Calculated properties

Task: estimate the PBE result for ZrSi3O8 in R3m, rhombohedral (pressurized to 2 GPa).
Answer: computed Eg^dir 4.501 eV